Computed values

crystal & symmetry & system & method & remark & result \\
\hline
LiInF$_{3}$ & - & thin (001)-oriented layer, ca. 13 Å thick, in the ordered crystal's own setting, outermost In sites occupied by Tl & HISS+SOC & - & calculated bandgap energy 0.00 eV \\
TeSe$_{2}$ & R$\bar{3}$m & freestanding sheet, 3-layer stack & HISS & - & calculated minimum direct band gap 1.121 eV \\
Fe4Zn3 & I4/mmm & (001) surface, 10.0 Å film & HSE06 & doubtful: it includes the strain energy of another functional's geometry & specific surface energy 0.96 J/m2 \\
Hf$_{2}$VC$_{3}$ & I4/mmm & (1 1 0) surface, thickness t = 6.7 Å & HSE12s+SOC & doubtful: it includes the strain energy of another functional's geometry & specific surface energy 1.36 J/m2 \\
CsKO & C2/m & neutral potassium self-interstitial, 36-atom supercell & PBEsol & doubtful: the moment doesn't fit the electron count, so bands are partly filled on this k-mesh & net magnetic moment of the simulation cell (spin only) 0.750 μB; maximum local spin moment 0.013 μB \\
Ir$_{2}$Si & Pnma & substitutional cobalt on the iridium site (site 1 of 2), 1/16 substitution & PBEsol & - & substitutional energy 0.10 eV \\
ScNi3Ga2 & P63/mmc & (10-10) surface, 7.0 Å film & r2SCAN+rVV10 & - & specific surface energy 2.29 J/m2 \\
ZnGa$_{2}$GeO$_{6}$ & P$\bar{3}$m1 & neutral oxygen vacancy (next to 3 Ga), 40-atom host supercell, chemical potentials taken from the elemental phases & vdW-DF-cx & doubtful: it includes the strain energy of another functional's geometry & ΔE$_{f}$ 4.05 eV \\
MoCu & P4/mmm & (110) surface, 7.2 Å film & HISS & - & electronic density of states near the Fermi level (within about 0.2 eV) 0.619 states/eV per atom \\
C15 TaV$_{2}$ & - & substitutional niobium on the tantalum site, 1/8 substitution & r²SCAN & - & electronic density of states near the Fermi level (within about 0.4 eV) 1.363 states/eV per atom \\
ZrPtIn & F$\bar{4}$3m & neutral indium vacancy, 24-atom host supercell, chemical potentials taken from the elemental phases & r²SCAN & - & ΔE$_{f}$ 2.58 eV \\
TaIrRh & P63/mmc & - & r²SCAN & - & electronic density of states near the Fermi level (within about 0.4 eV) 0.609 states/eV per atom \\